First-principles data

The etch step *OH + *OH → *O + H2O(g) (H2O forming from OH and a neighbouring OH; once the site has reacted with 2 HF) on bare m-ZrO2(-111) surface (surface unit cell of 1.33 nm²) was studied in HSE06-D3(BJ)//r²SCAN+rVV10 (remark: not checked against measurements; a better way to the gas may need less; the initial surface may have a lower form), where its overall barrier (largest rise from any state to a later one, desorption included) equals 2.85 eV.